DFT results

Crystal	Space group	System	Functional	Remark	Result
A-type La₂O₃	-	pair made of N incorporated on the O sublattice and Si incorporated on the La sublattice (N(O)–Si(La)), -2 charge state, O site with coordination number 6, point group C1, pseudo-Cs	RPBE at r2SCAN's lattice	-	average Si–O bond length over 2 bonds to the defect Si 1.780 angstrom; length of the defect's N-Si bond 1.822 angstrom
HfSiO4	I41/amd	Si on Hf's site next to Si on Hf's site, charge +2, C1 symmetry	RPBE at r2SCAN's lattice	further local modes may be missing	average Si–O distance over 2 neighbors for the second of the defect's two Si atoms 1.611 angstrom; ⟨d(Si–O)⟩ over 3 O neighbors of one of the defect's two Si atoms 1.628 angstrom